{"formula": "MgBe2Zn2Te5", "sg": "R3m", "xc": "PET-OMAD-S (machine-learned potential)", "volume [Å³ per atom]": 26.6}